DFT (r2SCAN) gives TiVSn (space group I4/mmm) a largest sphere-integrated spin magnetic moment of 1.54 μB and a ΔE (lowest non-altermagnetic order minus lowest altermagnetic order) of -0.2 meV per magnetic atom.

DFT (r2SCAN) gives Ti$_4$MnIn$_3$ (space group P4/mmm, no. 123) a largest sphere-integrated spin magnetic moment of 0.91 μB.